{"formula": "non-crystalline InGaZnO₄ formed by cooling at 270 kelvin per picosecond", "case": "Zn atom (bonded to 5 O at 1.99 to 2.21 Å), quenched, defect-free, sample ID 2", "xc": "DFT (r2SCAN)", "remark": "such values missed their lab check; a learned potential made the glass", "⁶⁷Zn NMR quadrupolar coupling parameter C_Q [MHz]": -18.7, "quadrupolar asymmetry parameter ηQ": 0.69}